AlN(0001), with three F for every four top Al atoms, surface Al atom (bonded to 3 N, and to Br of the adsorbate; 1.8 Å below the adsorbate-free surface's top heavy atom) beside intact adsorbed HBr, coverage 1.00 per nm² / PBEsol ΔSCF on r2SCAN+rVV10 geometries (remark: its lab check passed, but had no case like this; the slab has an unscreened polarization field; the slab's own field lowers the top's lines by roughly 0.55 eV against the substrate's; at best metastable, as a reacted form is lower; a bond of the surface opens) / EB(Al 2p3/2) − EB(substrate Al 2p3/2) 0.27 eV